We ran r2SCAN on cubic Nb6RuIn (Pm-3, No. 200) and found that its interband part of Im ε(ω) at a photon energy of 0.5 eV is 106, its interband part of Im ε(ω) at a photon energy of 0.75 eV is 64, its interband part of Im ε(ω) at a photon energy of 1 eV is 58, its interband part of Im ε(ω) at a photon energy of 1.25 eV is 67, its interband part of Im ε(ω) at a photon energy of 1.5 eV is 59 and its interband part of Im ε(ω) at a photon energy of 2 eV is 29.
We ran r2SCAN on orthorhombic ScFeGe (Pnma, No. 62) and found that its E_form is -0.6 eV/atom.